First-principles data

compound & space group & case & method & result \\
\hline
cubic CuAu & #221 & point defect Cd_Au, 1 in 16 & DFT (PBEsol) & density of states within about 0.4 eV of the Fermi level 0.283 states/eV per atom \\
orthorhombic VWO4 & #31 & - & DFT (r2SCAN) & density of states within about 0.4 eV of the Fermi level 0.310 states/eV per atom; spin polarisation near the Fermi level 45.31 %; largest spin moment on one atom 1.467 μB \\
monoclinic Ni8Pt3Mn & #10 & - & hybrid DFT (HSE06) & density of states within about 0.4 eV of the Fermi level 0.316 states/eV per atom; spin polarisation near the Fermi level -40.76 %; largest spin moment on one atom 4.101 μB \\
monoclinic Co8NbZr3 & #8 & point defect Zr_Co^0 (site 4 of 4), 36-atom cell & HSE12s & density of states within about 0.4 eV of the Fermi level 0.678 states/eV per atom \\
tetragonal CoTa2 & #140 & point defect Ti_Ta, 1 in 16 & rev-vdW-DF2 & density of states within about 0.4 eV of the Fermi level 0.942 states/eV per atom \\
cubic AuMgCa4 & #216 & point defect Cu_Mg, 1 in 4 & BEEF-vdW & density of states within about 0.4 eV of the Fermi level 0.926 states/eV per atom \\
delta1-MoN & - & point defect Zn_Mo, 12.5% Zn & DFT (PBEsol) & density of states within about 0.4 eV of the Fermi level 0.428 states/eV per atom \\
orthorhombic NiZrSi & #62 & point defect P_i^0, 24-atom cell & DFT (LDA) & density of states within about 0.4 eV of the Fermi level 0.502 states/eV per atom \\
cubic La3MgO & #221 & - & TASK & density of states within about 0.4 eV of the Fermi level 0.708 states/eV per atom \\
cubic In2Sc6O & #225 & point defect V_Sc^0, 36-atom cell & DFT (LDA) & density of states within about 0.4 eV of the Fermi level 1.014 states/eV per atom \\
La3RuIn & R3c & Pb substituting for In, 1 in 6 & DFT (PBEsol) & density of states within about 0.4 eV of the Fermi level 0.854 states/eV per atom \\
NbV4In & F-43m & - & r²SCAN+rVV10 & density of states within about 0.4 eV of the Fermi level 1.148 states/eV per atom \\